4H-SiC, Cl_C–P_Si center, 4H polytype, charge +2, Cs symmetry, atom: the defect's P, with 3 C and 2 Si as neighbours; r2SCAN; highest local vibrational mode (LVM) frequency with only this atom allowed to move: 537 1/cm; second-highest vibrational wavenumber from the single-atom partial Hessian (all other atoms frozen): 534 1/cm; Einstein-oscillator wavenumber ν̃_E for one atom vibrating along its axis of smallest force constant in an otherwise rigid lattice: 364 1/cm